{"formula": "FeIr₂Al₃", "sg": "P4/mmm", "xc": "DFT-PBEsol", "remark": "without LO-TO splitting", "highest phonon wavenumber at q = 0 (without LO–TO splitting) [cm^-1]": 424}
{"formula": "lead zirconate titanate 50/50", "sg": "P4/mmm", "xc": "DFT-PBEsol", "remark": "without LO-TO splitting", "highest phonon wavenumber at q = 0 (without LO–TO splitting) [cm^-1]": 741}
{"formula": "InBr", "sg": "Cmcm", "case": "-3% biaxial strain in the (010) plane", "xc": "AM05", "remark": "without LO-TO splitting", "highest phonon wavenumber at q = 0 (without LO–TO splitting) [cm^-1]": 86}
{"formula": "Sr2MnMoO6", "sg": "I4/m", "xc": "PET-OMat-S (machine-learned potential)", "remark": "without LO-TO splitting", "highest phonon wavenumber at q = 0 (without LO–TO splitting) [cm^-1]": 717}
{"formula": "Co₂Ag₃Cu₂", "sg": "C2/m", "xc": "MACE-MPA-0 (machine-learned potential)", "remark": "without LO-TO splitting", "highest phonon wavenumber at q = 0 (without LO–TO splitting) [cm^-1]": 216}
{"formula": "PbHg₂Zn₂Se₅", "sg": "R3m", "xc": "DFT-PBEsol", "remark": "without LO-TO splitting", "highest phonon wavenumber at q = 0 (without LO–TO splitting) [cm^-1]": 213}
{"formula": "Ta₅Ir₄Pd", "sg": "P4/mmm", "xc": "PET-MAD-S 1.6 (machine-learned potential)", "remark": "without LO-TO splitting", "highest phonon wavenumber at q = 0 (without LO–TO splitting) [cm^-1]": 180}
{"formula": "NpFe₂Si₂", "sg": "I4/mmm", "xc": "MACE-MPA-0 (machine-learned potential)", "remark": "without LO-TO splitting", "highest phonon wavenumber at q = 0 (without LO–TO splitting) [cm^-1]": 372}
{"formula": "C6H8N2O2", "sg": "P21/c", "case": "at 1.5 GPa", "xc": "rVV10", "remark": "without LO-TO splitting", "highest phonon wavenumber at q = 0 (without LO–TO splitting) [cm^-1]": 3107}
{"formula": "CuCd2GaS4", "sg": "I-42m", "xc": "PET-MAD-S 1.6+D3(BJ) (machine-learned potential)", "remark": "without LO-TO splitting", "highest phonon wavenumber at q = 0 (without LO–TO splitting) [cm^-1]": 334}
{"formula": "C₁₃H₉NSe", "sg": "P2₁2₁2₁", "xc": "rVV10", "remark": "without LO-TO splitting", "highest phonon wavenumber at q = 0 (without LO–TO splitting) [cm^-1]": 3127}
{"formula": "C₆H₄S₄", "sg": "P-1", "case": "at a pressure of 4 GPa", "xc": "PET-OMat-S+D3(BJ) (machine-learned potential)", "remark": "without LO-TO splitting", "highest phonon wavenumber at q = 0 (without LO–TO splitting) [cm^-1]": 3193}
{"formula": "CaRh₂O₆", "sg": "P-31m", "xc": "SevenNet-0 (machine-learned potential)", "remark": "without LO-TO splitting", "highest phonon wavenumber at q = 0 (without LO–TO splitting) [cm^-1]": 538}
{"formula": "ZrVCu2Si4", "sg": "P4mm", "xc": "PET-OMat-S (machine-learned potential)", "remark": "without LO-TO splitting", "highest phonon wavenumber at q = 0 (without LO–TO splitting) [cm^-1]": 366}
{"formula": "Nb₃Ru₆AlNi₂", "sg": "Immm", "xc": "MACE-MPA-0 (machine-learned potential)", "remark": "without LO-TO splitting", "highest phonon wavenumber at q = 0 (without LO–TO splitting) [cm^-1]": 324}
{"formula": "elemental selenium", "sg": "P3₁21", "xc": "DFT-r2SCAN", "remark": "doubtful: it relaxed to a cell whose proportions differ from the given one's by over 8%; without LO-TO splitting", "highest phonon wavenumber at q = 0 (without LO–TO splitting) [cm^-1]": 246, "measured": "highest zone-centre phonon 237 cm⁻¹ (trigonal, A1 Raman)"}
{"formula": "MnMo₃Ga₄", "sg": "P4/mmm", "xc": "PET-OMat-S (machine-learned potential)", "remark": "not the ground state; without LO-TO splitting", "highest phonon wavenumber at q = 0 (without LO–TO splitting) [cm^-1]": 225}
{"formula": "Nb₅Cr₄", "sg": "I4/mmm", "xc": "SevenNet-0 (machine-learned potential)", "remark": "without LO-TO splitting", "highest phonon wavenumber at q = 0 (without LO–TO splitting) [cm^-1]": 198}
{"formula": "LaMnAl", "sg": "Imma", "xc": "MACE-MPA-0 (machine-learned potential)", "remark": "without LO-TO splitting", "highest phonon wavenumber at q = 0 (without LO–TO splitting) [cm^-1]": 199}
{"formula": "GaAl2Te3", "sg": "C2/m", "xc": "SevenNet-0+D3(BJ) (machine-learned potential)", "remark": "without LO-TO splitting", "highest phonon wavenumber at q = 0 (without LO–TO splitting) [cm^-1]": 362}
{"formula": "Mn₂Fe₅Pt", "sg": "P4mm", "xc": "PET-OMat-S (machine-learned potential)", "remark": "without LO-TO splitting", "highest phonon wavenumber at q = 0 (without LO–TO splitting) [cm^-1]": 274}
{"formula": "Ti₃SbO₂", "sg": "P-3m1", "xc": "DFT-HSE06", "remark": "without LO-TO splitting", "highest phonon wavenumber at q = 0 (without LO–TO splitting) [cm^-1]": 454}
{"formula": "Hf₂AlN", "sg": "R-3m", "xc": "MACE-MPA-0 (machine-learned potential)", "remark": "without LO-TO splitting", "highest phonon wavenumber at q = 0 (without LO–TO splitting) [cm^-1]": 388}
{"formula": "PtCuAsO", "sg": "P4/nmm", "xc": "PET-OMAD-S (machine-learned potential)", "remark": "without LO-TO splitting", "highest phonon wavenumber at q = 0 (without LO–TO splitting) [cm^-1]": 508}